Simulation summary

a 4-atom Sb cluster on bare Ge(100), with buckled dimers (p(2×2)), lowest flat-lying form; r²SCAN+rVV10; min. d(Sb–Sb), intracluster 2.89 angstrom; shortest distance to a surface Ge atom 2.67 angstrom; cluster charge by Bader (QTAIM) partitioning 0.12 e; Hirshfeld-partitioned net spin moment on the supported cluster 0.0 Bohr magnetons; adhesion energy of the cluster to the support, without cluster relaxation energy (positive = attractive) 5.85 eV
alpha-Al2O3 (R-3c), In on Al's site, net spin 0 μB at charge 0 and 1 μB at charge -1; HISS + one-dimensional multiphonon theory with HSE06 coupling (remark: one charge is never the lowest (negative U); from an extrapolated curve; near or past the s-wave limit, so it only shows fast capture; such values missed their lab check badly, and real capture can be far faster); σn(T = 300 K) for direct multiphonon capture of an electron at a defect of charge 0 5.9e-14 cm²
(101) surface of α-cristobalite SiO2 with a single-silanol density of 4.9 nm⁻², etch step (*O)3Si(NH2) + HCl(g) → (*O)2SiCl(NH2) + *OH (HCl breaking the Si-O back bond), 1.63 nm² surface cell; HSE06-D3(BJ)//r²SCAN+rVV10 with a ωB97M-V cluster correction (remark: not checked against measurements; a proton is already shared or passed in the adsorbed state); E_ads = E(surface + reactant) − E(surface) − E(reactant) -0.74 eV
O vacancy with added 2 F near the interface of SiO2 on Si0.75Ge0.25(001) strained to Si, 0.3 angstroms inside the Si0.75Ge0.25 from interface 1; r2SCAN (remark: one site in one model; includes a wider rearrangement of the stack; not checked against measurements); passivation reaction energy Er (products minus reactants) using F2 molecules as the reference, with the Fermi level halfway between the Si0.75Ge0.25 band edges -8.57 eV; passivation reaction energy (negative if exothermic) from 2 HF, releasing H2 (Fermi level at mid-gap of Si0.75Ge0.25) -2.93 eV
Si, complex formed by Pt on a lattice site and Zn on a lattice site, charge -1, spin 1/2, about Cs symmetry, nucleus: Si with 4 Si at 2.35 to 2.36 Å, 3.92 Å from the atom with the most spin, mean of 2 alike; HSE06 (remark: sensitive to the k-mesh); ∫(ρ↑ − ρ↓) dV over the atom's Voronoi cell 0.034 electrons; local s-channel spin population (PAW-sphere projection) 0.003 electrons; p contribution to the site's PAW-sphere spin magnetisation 0.011 electrons; d-orbital spin population in the atom's PAW sphere 0.002 electrons
polar Pca2₁ phase of HfO2 with 6.25 cat.% Sr and 6.25 cat.% W, no applied stress, one quasirandom Hf28Sr2W2O64 supercell, single-domain homogeneous reversal, Pbcm-mediated, O crossing from one side of the cation planes to the other; r²SCAN+rVV10 (remark: this method missed its lab check; real films switch at far lower fields); Ec (intrinsic, max. path slope, forward) 17.5 MV/cm; backward intrinsic coercive field (maximum-slope estimate from the switching path) 17.1 MV/cm
V2N (P-31m), Fe migration by the interstitial mechanism; RPBE on r²SCAN geometries; transition-state iron magnetic moment 0 Bohr magnetons
HfZrO4 (Pc), complex formed by substitutional La on the Zr site and substitutional N on the O site, alloy with ordered site occupancies, energetically preferred defect structure taken separately for each charge; HSE06 (remark: the supercell may bias an open shell's anisotropy; its two charges lie on unlike sites or axes; not checked against measurements); ε(+2/+1) − E_VBM at ΔV/V = +1.5% (hydrostatic) 1.856 eV; (+2/+1) charge transition level above the VBM at -2% biaxial strain in the (001) plane 1.633 eV; (+2/+1) charge transition level above the VBM at +2% biaxial strain in the (001) plane 1.995 eV; (+2/+1) charge transition level above the VBM at +1% strain under uniaxial stress along [100] 1.796 eV
amorphous In-Ga-Zn oxide (In:Ga:Zn = 3:1:2), Zn atom (bonded to 4 O; 3.67 Å from the defect) at an O vacancy holding one H (charge -1; as H on metal; the missing O was bonded to 3 In; nearest metals In at 1.9 Å, In at 2.2 Å, In at 2.2 Å, Zn at 3.5 Å and Zn at 3.5 Å); HSE06 on r²SCAN geometries (remark: such values missed their lab check; a learned potential made the glass; it may ionize in a larger cell; metals trap two of the electrons, and in HSE06 such forms are almost never as stable as charge +1; includes a lasting rearrangement of the glass); ⁶⁷Zn NQCC (C_Q) -17.9 MHz
CO-precovered (3.6 nm⁻²), Si-terminated CoSi2(111) with adsorbed SiH3N(CH3)2, surface cell area 1.12 nm²; rev-vdW-DF2; shortest N–Si bond length between adsorbate and surface 2.09 angstrom; length of the C–N bond in the adsorbed state 1.49 angstrom; length of the N–Si bond in the adsorbed state 1.83 angstrom; d_max(Si-H) within the adsorbate 1.49 angstrom
amorphous mixed oxide of indium, gallium and zinc in the atomic proportions 1:2:1, Ga atom (bonded to 4 O at 1.81 to 1.91 Å), non-defective cell, melt-quench realization 6; r²SCAN with semicore states (remark: such values missed their lab check; a learned potential made the glass); ⁷¹Ga quadrupolar coupling constant C_Q 20.1 MHz
CHC adlayer on the Ir(100) surface, surface cell area 1.19 nm²; RPBE//rev-vdW-DF2; average formation energy per adsorbate at a coverage of 0.8 nm⁻², relative to gas-phase CH4 and H2 2.34 eV; average formation energy per adsorbate at a coverage of 3.4 nm⁻², relative to gas-phase CH4 and H2 2.37 eV; average formation energy per adsorbate at a coverage of 5.0 nm⁻², relative to gas-phase CH4 and H2 2.51 eV; average formation energy per adsorbate at a coverage of 6.7 nm⁻², relative to gas-phase CH4 and H2 2.70 eV; average formation energy per adsorbate at a coverage of 7.6 nm⁻², relative to gas-phase CH4 and H2 3.00 eV; average formation energy per adsorbate at a coverage of 8.4 nm⁻², relative to gas-phase CH4 and H2 3.30 eV
hexagonal La2O3, complex formed by substitutional F on the O site and substitutional Ge on the La site, charge +1, spin 1/2, on the O site with 6 La at a mean 2.73 Å, about Cs symmetry, nucleus: La with 7 O at 2.34 to 2.69 Å, 3.47 Å from the atom with the most spin, mean of 2 alike; r²SCAN on HSE06 geometries (remark: this charge is never the stable one); ∫(ρ↑ − ρ↓) dV over the atom's Voronoi cell 0.006 electrons
β-Ga2O3, complex formed by substitutional Si on the Ga site and an O interstitial, charge +1, at a 4-fold site of Ga and a 3-fold site of O, Cs symmetry, local vibrational mode: the 4th highest of 5, shared by the defect's Si and O; r2SCAN (remark: its lab check passed, but had no case like this); ²⁸Si→³⁰Si isotope shift of the harmonic frequency for the defect's Si atom -10.0 cm-1; Δω_harm (¹⁶O → ¹⁸O at the defect O) -10.7 cm-1; Δω_harm (¹⁶O → ¹⁸O at an O site 1.64 Å from the defect Si) -17.1 cm-1
gas-phase reaction Ru(Me-amd)2(CO)2 → Ru(Me-amd)(CO)2 + Me-amd, Me-amd: N,N'-dimethylacetamidinato; a collision-limit estimate on PBE0-D3(BJ) (remark: not checked against measurements); log10 of an upper bound on the high-pressure rate constant in s⁻¹ at 400 °C -0.9
gas-phase protolysis InCp + CH3C(O)OH → In(CH3C(O)O) + CpH; ωB97M-V//ωB97X-D3(BJ); ΔH_rxn at 298 K -0.5 kJ/mol; ΔG of reaction at 100 °C and 1 bar -5.4 kJ/mol; ΔG of reaction at 200 °C and 1 bar -6.3 kJ/mol; ΔG of reaction at 300 °C and 1 bar -7.1 kJ/mol; ΔG of reaction at 400 °C and 1 bar -7.8 kJ/mol
amorphous indium zinc oxide with an atomic In:Zn ratio of 2:1, O atom (bonded to 3 In and 1 Zn; 3.88 Å from the defect) at an O vacancy holding two H (charge +2; as one H on metal and a hydroxyl; the missing O was bonded to 4 In; nearest metals In at 1.9 Å, In at 2.0 Å, In at 2.4 Å, In at 2.6 Å and In at 3.3 Å); r2SCAN (remark: such values missed their lab check; a learned potential made the glass; includes a lasting rearrangement of the glass); electric quadrupole coupling constant C_Q of the O-17 nucleus 3.50 MHz; electric-field-gradient (EFG) asymmetry η 0.32
Zn-on-Al substitutional defect near the amorphous Al2O3/amorphous InGaZnO4 heterointerface, interface 2, depth 0.4 Å into a-Al2O3, 4 oxygen neighbors; HISS (remark: one site in one model; a metastable level in HSE06; not converged with the cell's size; the same calculation in HSE06 missed its lab check); 0/-1 trap level above the valence band edge of amorphous InGaZnO4 1.49 eV
GaN(0001):F (3 F per 4 top Ga), ligand transfer F* + Si(CH3)4 → CH3* + SiF(CH3)3, which hands CH3 to a top Ga atom (originally bonded to 3 N and 3 F), 1.40 nm² surface cell; HSE06-D3(BJ)//r²SCAN+rVV10 (remark: not checked against measurements; other bonds change too; the polar slab has an unscreened field); reaction energy from the separated reactants to the separated products -0.79 eV; E_des of the gaseous product 1.18 eV
BN (F-43m), Ga_B at the perfect screw dislocation, b = 1/2⟨110⟩, u = ⟨110⟩, minimum-energy core found, linear defect density of one per 10.2 Å; r2SCAN; nearest-neighbor distance of Ga in bulk, q = 0 1.79 angstrom; q_Löwdin(Ga), bulk, defect charge 0 1.00 e; relaxation volume Ω_rel in the bulk for charge state 0 9.7 Å³
conversion of surface-bound CH3OH to surface-bound CH3O and one H adatom on Rh(111) with acac preadsorbed at an areal density of 1.9 nm⁻², 1.57 nm² cell, acac: acetylacetonate; rev-vdW-DF2 (remark: this method missed its lab check on clean surfaces' barriers; the barrier may be too high, as the path starts above the reactants' lowest state); energy barrier for the surface reaction from the adsorbed initial state 1.09 eV; transition-state energy relative to the separately adsorbed products 0.91 eV
cubic In2O3, substitutional Er on the In site, In(C2) site, q = +2, without phonon-carrier scattering, n_def = 1e20 cm⁻³, T = 300 K, RTA; PBEsol (partly with r²SCAN force constants) + T-matrix and Boltzmann transport (remark: the same calculation in r2SCAN missed its lab check on dopants that give free carriers; the defect's scattering is probably a little low); frequency below which phonons contribute 50% of κL 1.2 THz; phonon MFP Λ at κ_cum/κL = 50% 150 nm
Zr_Al in Al3Ti(110) (Al termination, depth 5.4 Å); rev-vdW-DF2; h_Zr above the clean-surface top atomic plane -5.24 angstrom; deviation of the zirconium atom from the regular lattice position 0.12 angstrom; nearest-neighbor Zr–Al distance 2.79 angstrom; nearest-neighbor Zr–Ti distance 2.86 angstrom; Bader net atomic charge Q(Zr) 0.48 e; greatest distance moved by a host atom 0.20 angstrom
gas-phase abstraction Hf(N(CH3)2)3Cp + OH → Hf(CH3NCH2)(N(CH3)2)2Cp + H2O; ωB97M-V//ωB97X-D3(BJ) (remark: this method missed its lab check on transition metals' reaction enthalpies); ΔH_rxn at 298 K -123.4 kJ/mol; ΔG of reaction at 100 °C and 1 bar -123.4 kJ/mol; ΔG of reaction at 200 °C and 1 bar -124.0 kJ/mol; ΔG of reaction at 300 °C and 1 bar -124.8 kJ/mol; ΔG of reaction at 400 °C and 1 bar -125.6 kJ/mol
tungsten (110) surface with a half-monolayer (2×1) oxygen overlayer in threefold hollow sites, after adsorption of 14.2 fluorine atoms per square nanometer, 1.13 nm² surface cell; RPBE//r²SCAN+rVV10 (remark: a rebuilt layer, which a real surface needn't reach; r2SCAN+rVV10 missed its lab check on level shifts); E_vac − EF 6.01 eV; ΔWF vs. unmodified surface 1.16 eV
SiCl* on NbSi2(10-12) (Si-terminated) with 3.9 N per nm² pre-adsorbed, surface cell area 1.53 nm²; rev-vdW-DF2 (remark: the surface itself rearranges; the layer has a lower arrangement that the search missed; the search may have missed a lower arrangement of the layer); Bader charge on the adsorbate (net) -0.24 e; work function shift upon adsorption 0.13 eV; highest adsorbate normal-mode frequency (harmonic approximation) 538 cm-1
hydroxylated wurtzite ZnO(0001), with 5.6 bridging OH per nm², Si atom (bonded to 3 H and N, and to O of the surface; one of 2 alike) of intact adsorbed trisilylamine, coverage 0.92 per nm²; r²SCAN on r²SCAN+rVV10 geometries (remark: the slab has an unscreened polarization field; at best metastable, as a reacted form is lower; a bond of the surface opens); ground-state q_Bader(Si) 2.85 e; final-state Bader charge of Si, including the core-hole charge 2.24 e; adsorbate Bader electron gain in the core-hole state (overstates charge transfer) 0.37; initial-state Si 2p3/2 CLS range over like atoms (max − min) 0.23 eV
4H-SiC (P63mc), B on Si's site next to Be on Si's site, 4H polytype, charge 0, spin 1/2, on the hexagonal site of Si and the hexagonal site of Si, about C1 symmetry, nucleus: C with 1 Be at 1.81 Å and 3 Si at 1.86 Å, 3.07 Å from the atom with the most spin; r²SCAN on HSE06 geometries (remark: the cell is far too small for this state); ∫(ρ↑ − ρ↓) dV over the atom's Voronoi cell 0.047 electrons
monoclinic HfO2 (P2_1/c), complex formed by substitutional Lu on the Hf site and substitutional S on the O site, q = +1, 3-fold coordinated O site, host O–Hf bond lengths 2.04–2.14 Å; r2SCAN (remark: such values missed their lab check); O 1s binding energy shift relative to defect-free bulk in the initial-state approximation (single atom 4.6 Å from the defect centre) 0.31 eV; O 1s binding energy shift relative to defect-free bulk in the initial-state approximation (single atom 4.7 Å from the defect centre) 0.51 eV; O 1s binding energy shift relative to defect-free bulk in the initial-state approximation (single atom 5.5 Å from the defect centre) 0.33 eV
GaAs, Rh interstitial, lowest-energy configuration for each charge state; HSE06; donor level (0/+1) above Ev 0.78 eV; shift per unit pressure of the (+1/0) defect level measured from the valence band edge, ET − EV -3 meV/GPa; pressure coefficient of EC − ε(+1/0) 120 meV/GPa
a single Zr adatom at a close-packed step of Pt(100); transition-state theory on RPBE with r²SCAN+rVV10's prefactor (remark: the same calculation in r2SCAN+rVV10 missed its lab check on barriers; the adatom is metastable, as it's lower once it enters or rearranges the surface); downhill hop rate across the step edge, per path, 25 °C 1.6e-15 s⁻¹; downhill hop rate across the step edge, per path, 100 °C 4.9e-10 s⁻¹; downhill hop rate across the step edge, per path, 250 °C 0.00083 s⁻¹; downhill hop rate across the step edge, per path, 400 °C 2.4 s⁻¹
aqueous [Cu(C7H6N2)(H2O)5]²⁺, octahedral, doublet, ligand bound by 1 ring N, protonated at ring N; ligand, in any protonation state: benzimidazole; ωB97M-V/SMD//B3LYP-D4 with 12 explicit outer waters; total intrinsic atomic orbital (IAO) charge on the outer waters 0.48 e